r2SCAN on HSE06 geometries run on wurtzite AlN (P63mc), Pd on Al's site, charge +1, spin 1, about C3v symmetry, nucleus: Al with 4 N at 1.87 to 1.93 Å, 3.19 Å from the atom with the most spin, mean of 3 alike finished: quadrupole coupling eQVzz/h of ²⁷Al = 4.00 MHz, net spin on the atom (in its Voronoi cell) = 0.003 electrons
DD-PBE0 on HSE06 geometries run on alpha-Al2O3 (R-3c), interstitial Au, charge 0, spin 1/2, about C1 symmetry, nucleus: Al with 5 O at 1.77 to 2.10 Å, 2.41 Å from the atom with the most spin (remark: this charge is never the stable one) finished: quadrupole coupling eQVzz/h of ²⁷Al = -6.85 MHz, net spin on the atom (in its Voronoi cell) = 0.045 electrons